Calculated properties

## tantalum phosphide in P-62m
PBE results
C33: 290.7 GPa
C44: 81.27 GPa
ν_VRH: 0.344
aggregate compressional wave velocity VP: 4.907 km s⁻¹
polycrystalline shear wave velocity: 2.396 km s⁻¹
elastic-constant Debye temperature TD: 305.4 K

## WMoTe4 in P-6m2
rev-vdW-DF2 results
C33: 46.86 GPa
C44: 20.86 GPa
ν_VRH: 0.185